| Crystal | Symmetry | System | Theory | Calculated E_gap [eV] |
|---|---|---|---|---|
| Zr3O2 | R-3c | (10-11) surface, 13.8 Å film | DFT-HSE06 | 0.0 |
| ordered Sn0.5Si0.5O2 | Cmmm | (010)-oriented surface, 12.9 Å film | HSE06@PBE | 3.4 |